DFT results

Hf<sub>2</sub>Pt<sub>2</sub>S<sub>3</sub>Se<sub>5</sub> (P3m1) by rev-vdW-DF2 => formation energy -1.0 eV per atom
Cu8Si (I4/mmm) by PET-OMAD-S (machine-learned potential) => formation energy -0.1 eV per atom
LaInWO<sub>6</sub> (P312) by DFT (LDA) (remark: doubtful: it includes the strain energy of another functional's geometry) => formation energy -2.7 eV per atom
La3Li3Sb4 (I-43d) by DFT-PBEsol => formation energy -0.9 eV per atom